Calculated properties

Q: What does DFT-LDA give for Ag2RhCl6 (R-3) (remark: without LO-TO splitting)?
A: The highest-frequency Γ mode without LO–TO splitting is 342 cm-1.

Task: estimate the PBEsol+DMFT result for Fe substituting for Co (next to 6 Co, 2 Ge and 3 Si) in Co7Ge3Si (P3m1) (1 in 21).
Answer: largest lasting magnetic moment of any d shell in the paramagnetic regime 0.915 μB and maximum equal-time d-shell moment 1.921 μB

Task: estimate the HSE06 hybrid DFT result for $\mathrm{As_{P}}$ in rhombohedral Sr$_{2}$CaP$_{2}$O$_{8}$ (No. 166) (1 in 8).
Answer: theoretical largest energy gap near the Fermi level 7.160 eV and theoretical E$_{gap}$ (HOMO-LUMO) 7.160 eV

Task: estimate the DFT (PBEsol) result for monoclinic V$_{5}$Pd(1 0 0) (No. 12) (13.3 Å film).
Answer: E$_{surf}$ 3.24 J/m2

Q: What does r2SCAN+D3(BJ)-ATM give for a two-dimensional (2D) nanosheet of monoclinic Ga$_{4}$SeS$_{3}$ (No. 12) (1 layer)?
A: The enthalpy of formation is -0.75 eV/atom.

Task: estimate the DFT-LDA result for BeAg2SiTe2Se2 (C2).
Answer: absorption edge at α = 10 μm⁻¹ 1.912 eV, optical reflectivity at a wavelength of 589 nm 37.69 %, optical constant n at 589 nm 3.903, extinction coefficient κ (λ = 589 nm) 1.009, optical constant n at 193 nm 1.685 and extinction coefficient κ (λ = 193 nm) 2.079

Q: What does MS-B86bl give for $\mathrm{Bi_{Te}}$ (next to 1 Hg and 3 Zn) in monoclinic BeHg$_{3}$Zn$_{2}$Te$_{6}$ (No. 8) (1 in 18)?
A: The theoretical largest energy gap near the Fermi level is 0.225 eV and the theoretical E$_{gap}$ (HOMO-LUMO) is 0.000 eV.

Task: estimate the HSE06 hybrid DFT result for N substituting for C in RbAgC2 (P4/mmm) (1 in 16).
Answer: theoretical largest energy gap near the Fermi level 3.242 eV and theoretical E$_{gap}$ (HOMO-LUMO) 0.000 eV

Q: What does DFT (PBEsol) give for tetragonal Pd$_{2}$Zn$_{5}$(1 0 0) (No. 127) (4.4 Å film)?
A: The electronic DOS in a window of about ±0.2 eV centered on the Fermi energy is 0.342 states/eV per atom.

Task: estimate the HSE06 hybrid DFT result for $\mathrm{Mg_{Zn}}$ (next to 3 Pd) in hexagonal Ba$_{4}$PdCuZn$_{2}$ (No. 187) (1 in 8).
Answer: electronic DOS in a window of about ±0.4 eV centered on the Fermi energy 0.736 states/eV per atom

Task: estimate the DFT (PBEsol) result for Si substituting for C (site 2 of 4) in Hf5Ti2C7 (C2/m) (1 in 21).
Answer: ΔE$_{sub}$ 3.07 eV

Q: What does PBEsol+DMFT give for tetragonal FeNi$_{5}$As (No. 123)?
A: The largest lasting magnetic moment of any d shell in the paramagnetic regime is 2.695 μB and the maximum equal-time d-shell moment is 2.865 μB.